[r²SCAN] Al4TeS3Se2 in Cm, #8: formation enthalpy = -1.04 eV/atom
[r²SCAN] FrK2Au3Bi2 in R-3m: formation enthalpy = -0.46 eV/atom